crystal	system	theory	remark	result
β-Si3N4(0001) terminated with 6.0 NH2 and 6.0 NH groups per nm²	reaction N-H* + Ga(NMe2)3 → N-Ga(NMe2)2* + HNMe2 (first ligand exchange), in-plane supercell area of 1.50 nm²	transition-state theory on HSE06-D3(BJ)//r2SCAN+rVV10 with a ωB97M-V cluster correction	r2SCAN+rVV10 missed its lab check on barriers	common logarithm of the rate coefficient in s⁻¹ for reaction from the adsorbed state at T = 100 °C 3.8; common logarithm of the rate coefficient in s⁻¹ for reaction from the adsorbed state at T = 200 °C 5.7; common logarithm of the rate coefficient in s⁻¹ for reaction from the adsorbed state at T = 300 °C 7.0; common logarithm of the rate coefficient in s⁻¹ for reaction from the adsorbed state at T = 400 °C 7.8
α-cristobalite SiO2(101) with 4.9 single silanols per nm²	reaction O-H* + AsCl3 → O-AsCl2* + HCl (first ligand exchange), 1.63 nm² cell	transition-state theory on r2SCAN+rVV10	this method missed its lab check on barriers	common logarithm of the rate coefficient in s⁻¹ for reaction from the adsorbed state at T = 300 °C 3.9; common logarithm of the rate coefficient in s⁻¹ for reaction from the adsorbed state at T = 400 °C 5.0